Ni2Pd13 (space group P-1) | DFT-HSE06 (remark: doubtful: it includes the strain energy of another functional's geometry) | E_form -0.15 eV/atom
Ti3Pd2PtIn3 (space group P-62m) | AM05 | average DOS within approximately ±0.4 eV of the Fermi level 0.782 states/eV per atom | electron spin polarization in an energy window around E_F 1.72 % | largest single-site spin moment (m_max) 0.164 Bohr magnetons
In2Pt3 (space group P6_3/mmc), substitutional Rh on the Pt site, 1/24 substitution | DFT-r2SCAN | average DOS within approximately ±0.4 eV of the Fermi level 0.272 states/eV per atom
(001)-oriented In2Ba3Ge4 surface (space group C2/m), 17.4 Å thick film | PET-OMat-S (machine-learned potential) | surface energy γ 0.36 J/m²
spinel Ni2GeO4, substitutional Sn on the Ni site, doped with 6.25% tin | DFT-r2SCAN (remark: doubtful: the moment doesn't fit the electron count, so bands are partly filled on this k-mesh) | theoretical largest spacing between adjacent energy levels near the Fermi level 1.597 eV | theoretical electronic gap between occupied and empty levels 0.000 eV
H2V2O5 (space group C2/m) | DFT-HSE06 | largest single-site spin moment (m_max) 0.836 Bohr magnetons
Mn3Fe2Co2 (space group R3m) | DFT-PBEsol | a-axis lattice constant 2.419 Å | c-axis lattice parameter 41.68 Å | theoretical density 9.300 g/cm³ | nearest-neighbor distance averaged over all atoms 2.397 Å | minimum distance between any two atoms 2.377 Å
AlRu2Sc8 (space group Cm), substitutional Y on the Sc site (5-fold site), 1/24 substitution | OFR2 (remark: doubtful: the average over energy may be far from the value at the Fermi level itself, and can even change the other way) | average DOS within approximately ±0.4 eV of the Fermi level 0.813 states/eV per atom
Mo2W4VTa (space group P-4m2) | DFT-r2SCAN | a-axis lattice constant 4.462 Å | c-axis lattice parameter 6.313 Å
Sb2Se2Te (space group R3m), substitutional Ga on the Sb site (next to 6 Se), 1/14 substitution | DFT-HSE06 (remark: doubtful: it includes the strain energy of another functional's geometry) | ΔE_sub -0.41 eV
Cd4OSe2S (space group Pc) | DFT-HSE06 | theoretical density 5.564 g/cm³ | nearest-neighbor distance averaged over all atoms 2.369 Å | a-axis lattice constant 6.675 Å | b 7.126 Å | c-axis lattice parameter 10.59 Å | β (conventional cell) 129.0 deg
(100)-oriented NiRhCaSi2 surface (space group I-4m2), 7.9 Å thick film | DFT (LDA) | average DOS within approximately ±0.2 eV of the Fermi level 0.677 states/eV per atom
Ga3InAsSb3 (space group R3m), neutral Ga-on-In antisite defect, 32-atom supercell, elemental reference states | DFT-r2SCAN | ΔE_f -0.17 eV
(010)-oriented V3C surface (space group Pnma), 9.8 Å thick film | DFT-r2SCAN | average DOS within approximately ±0.2 eV of the Fermi level 0.903 states/eV per atom
(11-20)-oriented AlCuW surface (space group P3_112), 8.8 Å thick film | DFT-r2SCAN | average DOS within approximately ±0.2 eV of the Fermi level 0.699 states/eV per atom
C15 Ir2La | vdW-DF-cx | theoretical band gap 0.00 eV [measured: band gap = 0 eV (a metal, no gap)]